Calculated properties

Formula; Space group; System; Theory; Remark; Result
Ni2Al3; P-3m1; interstitial H, most stable site, H next to 1 Ni and 1 Al; r²SCAN; -; "closest H-Ni contact 1.51 Å; closest H-Al contact 1.91 Å; distance between the H atom and the closest Ni site of the perfect lattice 1.53 Å"
freestanding (101)-oriented ZrO2 thin film 12 cation layers thick, cut from the ferroelectric orthorhombic Pca2_1 phase; -; bulk polarization along c, pristine surfaces, named by the polarization of the unrelaxed slab; r2SCAN+rVV10; "not checked against measurements; the film left that phase as it relaxed, and what it became depends on the search"; "mean bond distance from O to its 2 nearest-neighbor cations at the surface the polarization points away from 2.03 Å; mean Bader charge on O atoms coordinated to 2 cations on the negatively poled surface -1.26 e; mean bond distance from O to its 3 nearest-neighbor cations at the surface the polarization points away from 2.12 Å; mean Bader charge on O atoms coordinated to 3 cations on the negatively poled surface -1.32 e"